How well do first-principles methods describe Chevrel-type LuMo6S8?

Lattice constant c
- expt.: 11.15 Å (rhombohedral, hexagonal axes)
- calculated, LDA: 11.13 Å